First-principles data

Compound, Symmetry, Functional, ab-plane ρ × λ [10⁻¹⁶ Ω m²], ρλ product along [001] [10⁻¹⁶ Ω m²]
chromium molybdenum carbide (CrMoC), P3m1, DFT-PBE, 8.511, 6.362